{"compound": "NbSiAs (100)", "space_group": "P4/nmm, tetragonal", "system": "5.2 Å film", "method": "DFT (PBEsol)", "E_surf [J m⁻²]": 2.19}
{"compound": "PtInGa", "space_group": "F-43m", "system": "(110) surface, 4.4 Å film", "method": "WC", "remark": "doubtful: it includes the strain energy of another functional's geometry", "E_surf [J m⁻²]": 0.99}
{"compound": "wurtzite ZnO", "space_group": "P63mc", "system": "(10-10) surface, 5.6 Å film", "method": "DFT (PBEsol)", "E_surf [J m⁻²]": 0.92}
{"compound": "rock-salt TiN", "space_group": "Fm-3m", "system": "(001) surface, 19.1 Å film", "method": "DFT (PBEsol)", "remark": "doubtful: it includes the strain energy of another functional's geometry", "E_surf [J m⁻²]": 1.55}
{"compound": "PdNiSi₂ (100)", "space_group": "P2₁, monoclinic", "system": "9.0 Å film", "method": "MACE-MPA-0 (machine-learned potential)", "E_surf [J m⁻²]": 1.05}
{"compound": "HfZrTiN3", "space_group": "Imm2", "system": "(010) surface, 6.7 Å film", "method": "PET-MAD-S 1.6 (machine-learned potential)", "E_surf [J m⁻²]": 1.42}
{"compound": "Pt2Al3", "space_group": "P-3m1", "system": "(10-10) surface, 3.6 Å film", "method": "DFT (PBEsol)", "E_surf [J m⁻²]": 2.14}
{"compound": "rhombohedral bismuth (0001)", "space_group": "R-3m, rhombohedral", "system": "15.3 Å film", "method": "DFT (PBEsol)", "remark": "doubtful: it includes the strain energy of another functional's geometry", "E_surf [J m⁻²]": 0.29, "experiment": "Bi (phase not stated): mean surface energy = 0.501 J/m² (509 to 518 K)"}